First-principles data

Ti4TaWAl6 (C2/m); r2SCAN+D3(BJ)-ATM; atomic volume: 15.7 Å^3/atom